Simulation summary

When Ru(cyclo[CH2CHCHCHCHCH]) adsorbed on Ru/Si-terminated CsCl-type RuSi(110) precovered with 14.4 Si per nm² (slab area 0.97 × 10⁻¹⁴ cm² per cell) is calculated with rev-vdW-DF2, the nearest surface Si distance from adsorbate Ru is 2.38 angstrom, the longest intra-adsorbate Ru-C bond length is 2.29 angstrom and the longest carbon-carbon bond length in the adsorbate is 1.51 angstrom.